Calculated properties

crystal	symmetry	system	method	remark	result
CdTe	F-43m	F substituting for Te at the (111) coherent twin boundary, a rotation twin, charge +1	HSE06 on r2SCAN geometries	not checked against measurements	dopant segregation energy at the site closest to the fault plane, taken from the side of the polar fault with the lower dopant energy, negative values meaning segregation is favored -0.013 eV
CHCHCH adsorbed on Si-terminated tetragonal WSi2(112)	-	-	optB88-vdW//rev-vdW-DF2	the same calculation in rev-vdW-DF2 missed its lab check	E_f (vs. CH4(g), H2(g)) 3.02 eV
reaction Mo((CH3)3CN)2(N(CH3)2)2* → Mo((CH3)3CN)2(N(CH3)2)* + N(CH3)2* on Mo(110) precovered with 24.0 B per nm²	-	1.75 nm² cell	RPBE//rev-vdW-DF2	the search may have missed a lower arrangement of the layer	Ea from the adsorbed reactant 0.13 eV; saddle-point energy with respect to the gaseous reactant -0.92 eV
amorphous GaZnO_x (Ga/Zn = 1/1)	-	O vacancy holding one H (charge 0; as H on metal; the missing O was bonded to 1 Ga and 3 Zn; nearest metals Zn at 2.0 Å, Zn at 2.0 Å, Ga at 2.0 Å, Zn at 2.1 Å and Zn at 3.6 Å)	HSE06 on r2SCAN geometries	not checked against measurements; a learned potential made the glass; this form is never the stable one in HSE06	In, Ga and H hyperfine-induced ESR width (SD of the full spectrum about its centre) 80.9 mT; rms width of the whole ESR spectrum from In, Ga and H hyperfine coupling with the dominant nucleus omitted 4.5 mT; spin participation ratio (as a fraction of a cell of about 160 atoms) 0.038